Crystal & Symmetry & Case & expt. & Theory & Remark & Formation enthalpy [eV per atom] \\
\hline
GeSiN₂ & P3m1 & - & - & revPBE+D3(BJ) & doubtful: it includes the strain energy of another functional's geometry & -0.51 \\
AuVF4 & Pmmn & - & - & PBE+U & - & -2.34 \\
Pb3Hg3S2Se4 & P4mm & - & - & GGA-PBE & - & -0.25 \\
NaSnNbBiO₆ & F-43m & - & - & revPBE & doubtful: it includes the strain energy of another functional's geometry & -1.46 \\
Mn₂Te₃ & R-3 & - & - & revTPSS & doubtful: it includes the strain energy of another functional's geometry & -0.16 \\
CSi₃O₈ & R3m & - & - & GGA-PBEsol & - & -2.24 \\
CuI₂ & P4/mmm & - & - & SCAN & doubtful: it includes the strain energy of another functional's geometry & -0.04 \\
WMoS₃Se & P3m1 & - & - & vdW-DF & - & -0.85 \\
ScMoN₃ & P4mm & - & - & optB86b-vdW & doubtful: it includes the strain energy of another functional's geometry & -0.87 \\
SbInSe₂Te & - & 2D sheet & - & GGA-PBE & - & -0.28 \\
Mg2HgSeTe2 & P3m1 & - & - & r²SCAN & doubtful: it includes the strain energy of another functional's geometry & -0.86 \\
BaMgAs & I4/mmm & - & - & GGA-PBE & - & -0.35 \\
CdSnO₂ & P4mm & - & - & GGA-PBE & doubtful: it includes the strain energy of another functional's geometry & -0.97 \\
Cu₅Sn₃ & P-6m2 & - & - & SevenNet-0 (machine-learned potential) & - & 0.11 \\
ZrFe₄P₂ & P4₂/mnm & - & - & GGA-PBE & - & -0.72 \\
Cu₅CoO₄ & Aea2 & - & - & PBE+U & - & -0.68 \\
Ge2SiN4 & R3m & - & - & PET-OMAD-S (machine-learned potential) & - & -0.45 \\
FeCoNi₂ & Cmmm & - & - & LDA & doubtful: it includes the strain energy of another functional's geometry & 0.02 \\
GePb₃C₆ & Cm & - & - & RPBE & doubtful: it includes the strain energy of another functional's geometry & 0.96 \\
PbMgSeTe & R3m & - & - & vdW-DF & - & -0.81 \\
MgSiN₂ & R-3m & - & - & AM05 & - & -1.18 \\
ThIrIn & P-62m & - & - & r²SCAN & - & -0.87 \\
Mn₅InO₇ & P6₃/mmc & - & - & PBE+U & - & -1.97 \\
Ti₂HfCN₂ & P-3m1 & - & - & PET-OMat-S (machine-learned potential) & - & -1.52 \\
ZrC & P6₃/mmc & initial space group P63/mmc & ZrC (Fm-3m): formation enthalpy -48.5 kcal/mol (298 K) & GGA-PBE & - & -0.76 \\
PdTe₂ & Pa-3 & - & PdTe2 (P-3m1): formation enthalpy -75.75 kJ/mol, or -0.2617 eV/atom (298.15 K, solution calorimetry) & RPBE & doubtful: it includes the strain energy of another functional's geometry & -0.26 \\
PbGeAs₂ & R3m & - & - & PET-OMat-S (machine-learned potential) & doubtful: it includes the strain energy of another functional's geometry & 0.08 \\
SnHg₃Se₃Te & P4mm & - & - & rev-vdW-DF2 & - & -0.16 \\
MgSnN₂ & R3m & - & - & r²SCAN & - & -0.36 \\
Ti₂MoCN₂ & P3m1 & - & - & PET-MAD-S 1.6 (machine-learned potential) & - & -1.25 \\
Zr₃SnS₈ & - & 2D sheet & - & r²SCAN & - & -1.43 \\
tetragonal PbTiO₃ & - & - & formation enthalpy -286.5 kcal/mol (distorted CaTiO3 type, 298 K) & GGA-PBEsol & - & -2.41 \\